| Formula | Space group | Case | Method | Result |
|---|---|---|---|---|
| Hf3GaC | Cmcm | Mn substituting for Hf (14-fold site), 16.7% Mn | DFT (PBEsol) | unit-cell parameter a 3.271 Å; b-axis length 11.46 Å; c-axis lattice parameter 8.396 Å; doped-site bond distance d_avg, averaged over the 2 nearest neighbours 2.055 Å; ΔV_atom/V_atom -5.283 % |
| D022 TaAl3 | I4/mmm | Ni substituting for Ta, 1 in 9 | r2SCAN meta-GGA | unit-cell parameter a 3.837 Å; c-axis lattice parameter 8.427 Å; doped-site bond distance d_avg, averaged over the 12 nearest neighbours 2.766 Å; ΔV_atom/V_atom -0.834 % |